Simulation summary

DFT-PBEsol predicts that Cs2Pb2Cl3IBr2 [Pmm2] has an average distance from I to its 2 nearest neighbors of 3.078 angstrom.